compound & space group & observed & method & DOS within ~0.2 eV of E$_{F}$ [states/eV per atom] & ⟨v$_{F}$⟩ [10⁵ m/s] & spin polarization near E$_{F}$ [%] & largest local magnetic moment (spin contribution) [Bohr magnetons] \\
\hline
cubic MnAl & Pm-3m & MnAl (τ, P4/mmm): ordered moment = 1.94 μB (for Mn) & mBEEF & 0.513 & 5.127 & -46.91 & 3.407 \\